First-principles data

crystal  space group  system  functional  result
NbC  P6₃/mmc  neutral Nb vacancy (site 1 of 2), 48-atom cell, Nb-rich  r2SCAN meta-GGA  formation energy E_f 4.72 eV
Cd3Hg2SeTe4  R3m  As substituting for Te (next to 1 Cd and 3 Hg), 1 in 16  BEEF-vdW  substitution energy E_sub 1.00 eV
Co3Cu  P4/mmm  -  MS-B86bl  electronic density of states near the Fermi level (within about 0.2 eV) 0.671 states/eV per atom; mean carrier speed at the Fermi energy 3.956 10⁵ m/s; spin polarization near the Fermi level -60.49 %; maximum atom-resolved spin moment 1.776 μ_B
ZnTe  F4̄3m  Mo incorporated on the Zn sublattice, 1 in 16  r²SCAN+rVV10  substitution energy E_sub 3.67 eV